Computed values

Calculations on a (110) film of MnBiO4 (about 8 Å thick (on the ordered crystal's own axes), with S for the outermost O) with LDA yield a work function Φ of 5.29 eV.